Simulation summary

- O adsorbed on monolayer Co on Rh/Ru(0001) under -4% strain: the mean of r²SCAN and BEEF-vdW (remark: may be unconverged) change in work function at 1/4 ML 0.55 eV
- O* on Pt(111): the mean of r²SCAN and BEEF-vdW (remark: may be unconverged) change in work function at 1/4 ML 0.12 eV